Simulation summary

- MgCd2HgSe4 (space group I-42m), Ga substituting for Hg, 1 in 5: AM05 calculated widest DOS gap near the Fermi level E_F 0.669 eV, calculated energy gap between occupied and unoccupied states 0.000 eV
- angelellite (Fe4As2O11) (space group P-1), Mn substituting for Fe (site 2 of 2), 1 in 8: PBEsol+DMFT (remark: not the ground state) largest long-lived d-shell local moment in the paramagnetic state 4.731 μB, largest instantaneous d-shell magnetic moment 4.756 μB